Within HSE06, a Si dangling bond (backed by two Si and one Ge, a model of the Pb1 centre) near the interface of SiO2 on Si0.5Ge0.5(001) with the in-plane lattice parameter of the Si0.5Ge0.5 fixed to that of Si (1.0 Å into the Si0.5Ge0.5 from interface 1, total charge -1, reaction: Si-H + H in a bond of the channel → bare Si + H2) (remark: one path at one site in one model; the bonds that change differ from those named; the products have a lower arrangement; this method missed its lab check) is found to have an energy of the final state relative to the neutral dangling bond alone, H2 in the gas and an electron at the conduction edge of Si0.5Ge0.5 of -0.02 eV.